- Zr6GaSb2 [P-62m]: HISS V/N 22 Å³/atom
- SbSeS [Cm, #8]: rVV10 V/N 27 Å³/atom
- Cd<sub>4</sub>BeSe<sub>2</sub>S<sub>3</sub> [C2, #5]: PBEsol V/N 23 Å³/atom
- Zr2TiN [Immm]: PET-OMAD-S (machine-learned potential) V/N 16 Å³/atom